Simulation summary

With r2SCAN with spin–orbit coupling, we obtain for C14H15N3 in P-1, No. 2 a VB spin splitting of 0.00 meV, a valence-band spin-splitting strength α_v of 0.00 eV Å, a conduction-band spin splitting of 0.00 meV and a linear spin-splitting coefficient of the conduction band of 0.00 eV Å.

Calculations on MnFe2Rh3 in P4/mmm with r2SCAN meta-GGA yield a density of electronic states at ε_F of 0.22 per eV per atom.